Simulation summary

HSE06 on r2SCAN geometries predicts that an O atom (of a hydroxyl; neighbours Ga at 1.88 Å (which has 4 O), In at 2.14 Å (4 O); H at 0.967 Å; 0.97 Å from the defect) at two interstitial H from a split H2 (charge 0; as one H on metal and a hydroxyl; the metals nearest to either H are Zn at 1.9 Å, In at 1.9 Å, Ga at 2.4 Å, In at 2.5 Å and Zn at 3.2 Å) in a-InGaZnO4 (low density, 4.75 g/cc) (remark: such values missed their lab check; a learned potential made the glass) has a quadrupole coupling C_Q of ¹⁷O of 7.72 MHz and a field-gradient asymmetry η of 0.69.

B3LYP-D4/C-PCM gives the first transition state in the aqueous cleavage of the Si-O bond of Si(OH)3-OSi(NH2)3 (a cluster model of silicon oxynitride) by acid hydrolysis with H3O⁺ (3 further explicit waters, etchant at 1 mol/L, associative path; at this point: Si-O forms and 2 H transfers) a Si-O distance (bond to the leaving group) of 1.691 Å, a magnitude of the imaginary frequency of 543 cm-1, a Si-O distance (forming bond) of 1.814 Å and an angle between the forming bond and the bond to the leaving group of 89 degrees.

ωB97X-D3(BJ) gives the transition state of the gas-phase oxidative addition Rh(EtCp) + H2S → RhH(EtCp)(SH) (triplet-state reaction, step 2 out of 2) a S-H distance (bond that the reaction breaks) of 1.70 Å, a S-H Mayer bond order (bond that the reaction breaks) of 0.44, a Rh-S distance (bond that the reaction forms) of 2.29 Å, a Rh-S Mayer bond order (bond that the reaction forms) of 0.80, a Rh-H distance (bond that the reaction forms) of 1.62 Å and a Rh-H Mayer bond order (bond that the reaction forms) of 0.53.

r2SCAN+rVV10//rev-vdW-DF2 gives the bond scission step HCN* → CN* + H* on the Al/Ir-terminated (110) facet of IrAl decorated with Al adatoms at 15.6 nm⁻² (surface cell area 1.02 nm²) (remark: the same calculation in rev-vdW-DF2 missed its lab check on clean surfaces' barriers) an activation barrier from the adsorbed reactant of 1.81 eV, an energy of the transition state relative to the gas-phase reactant of -0.15 eV and an energy of the transition state less that on the clean surface, both relative to the gas of 0.36 eV.